Simulation summary

Q: What does HSE06 on r²SCAN geometries give for Mg on Si's site at the C core of the basal 90° Shockley partial in SiC (P63mc) (4H polytype, Burgers vector 1/3⟨1-100⟩, line along ⟨11-20⟩, glide plane (0001), core structure: glide set, with the double-period reconstruction, one defect per 12.3 Å of line) (remark: not checked against measurements)?
A: The transition level above the bulk valence band (-1/-2, in the bulk) is 1.15 eV.